Computed values

Crystal & Symmetry & Case & Method & Result \\
\hline
WSTe & P6$_3$mc, hexagonal & - & PBE+D3(BJ) & volume 20.4 Å³/atom \\
Al$_2$AsP & P3m1, trigonal & superlattice period 3 + 3 & SevenNet-0 (machine-learned potential) & volume 22.1 Å³/atom \\
Na$_2$BiSbS$_3$Te & Cm, monoclinic & superlattice period 3 + 3 & DFT (PBE) & volumetric mass density 4.750 g/cm^3; ⟨d$_{NN}$⟩ 2.804 Å; unit-cell edge length a 14.24 Å; lattice parameter b 4.136 Å; c 21.65 Å; lattice parameter β (conventional cell) 98.98 ° \\
In$_2$AlGaN$_4$ & P222$_1$, orthorhombic & superlattice period 2 + 2 & HSE06@PBE & calculated band gap E$_g$ 1.83 eV \\
Sn$_2$TeSe & P4/mmm, tetragonal & - & SevenNet-l3i5 (machine-learned potential) & volume 30.3 Å³/atom \\
PtAu & Cmmm, orthorhombic & superlattice period 1 + 1 & MACE-MPA-0 (machine-learned potential) & volume 16.9 Å³/atom \\
CoPdBiAs & Pmm2 & - & PET-OMat-S (machine-learned potential) & E$_f$ -0.08 eV/atom \\
WS$_2$ & - & nanosheet, bilayer, one layer rotated by 180°, S at the hollow site & r2SCAN+rVV10 & E$_{vac}$ − E$_{CBM}$ 4.00 eV \\